Calculated properties

[r2SCAN on r2SCAN+rVV10 geometries] amorphous-phase LaAlO3, reaction Al-O + H2 → Al-H + H-O of one molecule with one Al-O bond, single typical site, bond length 1.76 Å, target Al coordination: 4 O, leaving O coordination: 2 Al and 1 La, angles to the bond at O: 113°, 125° (remark: barely checked against measurements; a learned potential made the glass; other bonds change too; probably about 0.2 eV too low, to judge by coupled cluster on molecules; the search is unsure in glasses with a metal; the attacked bond doesn't fully break): E(TS) − E(free molecule) − E(empty glass) = 2.30 eV
[a mean-field microkinetic model on RPBE//rev-vdW-DF2 (worse than guessing on published processes)] thermal ALD of ScSi on Sc/Si-terminated ScSi(010) (axes c < a < b) from Sc(Me-amd)Cp2, then SiH3CH3, doses: 10 Pa for 2 s then 100 Pa for 10 s, with 5 s purges, Me-amd: N,N'-dimethylacetamidinate (remark: this model missed its lab check; the model has no silicide that is richer in Si; the precursor already loosens a ligand as it lands; the model has no sink for the precursor's carbon, so any that stays limits growth; no growth of ScSi; that may be false, as this functional puts deposition too far uphill): net areal density of Sc atoms added per cycle at 200 °C = 0.00 atoms/nm², net areal density of Sc atoms added per cycle at 300 °C = 0.00 atoms/nm², net areal density of Sc atoms added per cycle at 400 °C = 0.00 atoms/nm²
[r2SCAN meta-GGA] Ga vacancy near the interface of SiO2 on the polar faces of GaN, in GaN, 0.6 Å from interface 1 (GaN (0001), Ga face, against SiO2), 3 N + 1 O neighbours (remark: one site in one model; includes a wider rearrangement of the stack; the same calculation in HSE06 missed its lab check): thermodynamic charge transition level ε(+1/-2) referenced to the GaN valence band maximum = 1.98 eV
[PBEsol on r2SCAN geometries] cubic W (Pm-3n), vacancy-assisted bismuth migration, substitutional on the W site, paired with V_W (remark: the same calculation in r2SCAN missed its lab check on differences between solutes): intrinsic diffusion activation energy (equilibrium vacancies) = 5.82 eV, activation energy for diffusion with a frozen-in vacancy concentration = 2.07 eV
[RPBE] Hf atom migration along the coincidence-matched Ir(111)/TiN(111) heterointerface with Ti-terminated TiN, 16:13 lattice match, 13.9° rotation, strains of 0.8% and 0.8% in TiN (remark: the same calculation in r2SCAN missed its lab check; an idealized interface; metastable, as the host can rebuild around the defect): ΔE_seg (reference: most stable solute site in bulk Ir, negative = segregation favored) = 0.02 eV
[harmonic transition-state theory on RPBE//rev-vdW-DF2] the reaction SiH3CH3* → CH3* + SiH3* on Ni/Si-terminated NiSi(111) precovered with 1.9 (EtCp) per nm², 1.54 nm² cell (remark: only an estimate, as no saddle converged): log₁₀(k_−1/s⁻¹), reverse step, per site with θ = 1 for each reacting adsorbate, T = 300 °C = -9.1, log10 γ (reaction probability per gas-phase collision with the surface, no blocking by the layer, 300 °C) = -17.6
[HSE06 + transition-state theory with a kT/h prefactor] threefold-coordinated Si with two C and one O neighbours near the SiO2/3C-SiC(001) interface, 0.8 Å into the 3C-SiC from interface 1, total charge +1, reaction: Si-H + H on an anion → bare Si + H2 (remark: one path at one site in one model; a higher saddle may be missing; this method missed its lab check): lg(kf/s⁻¹), ZPE-corrected, at 125 °C = -1.8, lg(kf/s⁻¹), ZPE-corrected, at 400 °C = 4.5, decadic logarithm of the ZPVE-corrected rate constant of the reverse reaction in s⁻¹ at 125 °C = -1.5, decadic logarithm of the ZPVE-corrected rate constant of the reverse reaction in s⁻¹ at 400 °C = 4.6
[rev-vdW-DF2] transition state for diffusion of N into the Si-terminated C49-TiSi2(021) surface, axes a < c < b, the most weakly bound atom of an adsorbed layer of 4.9 N atoms/nm² (4 per cell), with the others left on the surface, between its most stable site up to 2.37 Å deep and that 2.37 to 4.73 Å deep (remark: the real surface would probably be partly covered by its own adatoms): Δz of N from the topmost clean-surface atoms (positive outward) = -1.46 angstrom, N–Si nearest-neighbour distance = 1.80 angstrom, N–Ti nearest-neighbour distance = 2.07 angstrom, r(N···N) to the closest other N in the layer = 2.61 angstrom, QTAIM charge of N = -2.08 e
[HSE06 hybrid DFT] orthorhombic Sb2Se3 (Pnma), Er_Sb, Wyckoff 4c, CN = 6 (Se), d_avg = 2.95 Å (remark: the carriers may be the host's own; a charge may not be stable; 4f levels left out): (0/2-) level's depth below the conduction band minimum = 0.07 eV
[finite-field PBEsol] amorphous InGaZnO4 with 6.9 OH per nm², those unreacted O-H bonds that were held in place (7 per cell) around the step O-H* + ZnEt2 → O-ZnEt* + C2H6, 1.2 nm² cell (remark: not checked against measurements; one small patch, and a learned potential made the glass; the product may have lower forms; each bond is taken as a local mode): total IR absorption intensity of these bonds' stretches in the step's product state (E-field along the surface normal) = 47 km/mol
[ωB97M-V//r2SCAN+rVV10] HCOOH adsorbed on fluorinated bixbyite Y2O3(111) with 3.1 bridging F per nm², coverage 0.52 per nm², reacted: split into CHO2 (on Y) and H (on O), 1 O-H bond opened (remark: not checked against measurements; other products may be lower): reactive adsorption energy E_ads vs. gas-phase adsorbate (more negative = stronger binding) = -2.76 eV
[r2SCAN+rVV10] amorphous-phase Sc2O3, one triplet O2 molecule, most stable site in a single supercell, center 2.09 Å from the nearest unperturbed host atom, shortest guest–host distance d(O–O) = 2.22 Å (remark: not checked against measurements; a learned potential made the glass; the search can miss sites where the gas takes an electron or reacts; the gas is partly an ion, which semilocal DFT favours; some of the gas's spin passes to the glass): ΔE_sol (free gas → dissolved state, negative if exothermic) = 1.36 eV, ZPE correction to E_sol = 0.06 eV
[RPBE] As diffusion along the Σ11 [1-10] symmetric tilt boundary with a (113) boundary plane in fcc Ir (remark: the same calculation in r2SCAN missed its lab check): ΔE_sub of As relative to the most stable As state there = 0.00 eV, relative stability of the As_Ir–V_Ir pair (energy above the most stable As state there) = 0.69 eV
[r2SCAN meta-GGA] amorphous Ga-Zn oxide (Ga:Zn = 1:2), Zn atom (bonded to 4 O; 3.96 Å from the defect) at an O vacancy (charge +2; the missing O was bonded to 1 Ga and 3 Zn; nearest metals Ga at 2.1 Å, Zn at 2.3 Å, Zn at 2.4 Å, Zn at 2.5 Å and Zn at 3.2 Å) (remark: such values missed their lab check; a learned potential made the glass): ⁶⁷Zn NMR quadrupolar coupling parameter C_Q = -12.6 MHz, asymmetry parameter of the nuclear quadrupole interaction = 0.13
[PBEsol ΔSCF on r2SCAN+rVV10 geometries] a-Al2O3 (7.2 OH/nm²), surface Al atom (bonded to 4 O, and to N of the adsorbate; 1.7 Å below the adsorbate-free surface's top heavy atom) beside intact adsorbed ZrCp(NMe2)3, surface coverage 0.45 nm⁻² (remark: its lab check passed, but had no case like this; one small patch, and a learned potential made the glass; the surface is metastable, as it has a lower form; its calibration, in a metal, may not carry over; at best metastable, as a reacted form is lower; a bond of the surface opens): Al 2p3/2 BE (vs. E_vac of the adsorbate-free surface, one-point calibration to experiment) = 79.21 eV
[DD-PBE0 on HSE06 geometries] HfZrO4 (Pc), Mn on Hf's site, polar orthorhombic phase, Hf and Zr in alternate (001) planes, charge -1, spin 2, about C1 symmetry, nucleus: O with 1 Mn at 1.97 Å, 1 Hf at 2.07 Å and 1 Zr at 2.20 Å, 1.97 Å from the atom with the most spin: ¹⁷O A_iso = -0.09 MHz, ¹⁷O dipolar hyperfine coupling T (A∥ = a_iso + 2T) = 1.94 MHz, Voronoi atomic spin population ρ = -0.007 electrons